Computed values

Formula, System, Theory, Remark, Result
the reaction Ru(dmbd)(CO)3* → Ru(CO)3* + dmbd* on Ru(10-15) precovered with 11.8 H per nm², "1.69 nm² cell, dmbd: 2,3-dimethylbutadiene", r2SCAN+rVV10//rev-vdW-DF2, the same calculation in rev-vdW-DF2 missed its lab check on clean surfaces' barriers; an adsorbed state may be short-lived; it may split as it lands; DFT didn't follow the whole path, forward activation barrier from the adsorbed reactant 0.73 eV
reaction Rh(acac)(cod)* → Rh(cod)* + acac* on Rh(111) precovered with 15.9 Zn per nm², "1.57 nm² cell, acac: acetylacetonate, cod: 1,5-cyclooctadiene", r2SCAN+rVV10//rev-vdW-DF2, the same calculation in rev-vdW-DF2 missed its lab check on clean surfaces' barriers; the slab's lower magnetic state isn't used, "forward activation barrier from the adsorbed reactant 0.10 eV; Ea,app (from the gas-phase reactant) -0.94 eV"